Computed values

Formula	Symmetry	System	Method	Remark	Result
VWSi2C4	P3m1, trigonal	2:2 superlattice	GGA-PBE	-	density 6.157 g/cm³; mean distance to the nearest neighbour 1.927 Å; lattice constant a 3.110 Å; lattice constant c 21.83 Å; mean distance from W to its 4 nearest neighbours 2.071 Å; mean distance from V to its 4 nearest neighbours 1.961 Å
BiSbSe2Te	-	freestanding sheet	PBE+D3(BJ)	-	energy of formation -0.17 eV per atom
CuAgIn5Sn	P4mm, tetragonal	2:2 superlattice	r2SCAN meta-GGA	-	energy of formation 0.06 eV per atom
CoNiGeSi	P21/m	1 + 1 superlattice	MACE-MPA-0 (machine-learned potential)	-	volume 12.6 Å³ per atom
SnGe3S2TeSe	Pm, monoclinic	2:2 superlattice	rev-vdW-DF2	-	mean electron mass 0.32 electron masses
Ga2AlInN2As2	P3m1, trigonal	1:1 superlattice	GGA-PBE	-	density of states within about 0.4 eV of the Fermi level 0.215 states/eV per atom
CsRbSe	P4/nmm, tetragonal	1:1 superlattice	r2SCAN meta-GGA	doubtful	hole mass (harmonic mean over directions) 2.457 m_e
Na2Bi2S3Te	Cm, monoclinic	-	DFT-LDA	-	hole mass (harmonic mean over directions) 0.599 m_e